First-principles data

compound & space group & case & theory & mean distance to the nearest neighbour [Å] & distance between the film's outermost nuclei [Å] & shortest distance between two atoms [Å] \\
\hline
Nb5Mo4 & P-3m1 & (10-10) slab, slab thickness = 7.8 Å & r²SCAN & 2.644 & 6.388 & 2.563 \\